Simulation summary

[DD-RSH-CAM] C-type scandium oxide, substitutional selenium impurity at the oxygen site (SeO) (remark: this charge state isn't settled): nearest-neighbour distance dNN of Se (neighbour: O), charge +6 = 1.68 Å, off-centre displacement of the Se atom at charge +6 = 2.17 Å, nearest-neighbour distance dNN of Se (neighbour: O), charge +4 = 1.74 Å, off-centre displacement of the Se atom at charge +4 = 1.80 Å, nearest-neighbour distance dNN of Se (neighbour: O), charge +2 = 1.81 Å, off-centre displacement of the Se atom at charge +2 = 0.80 Å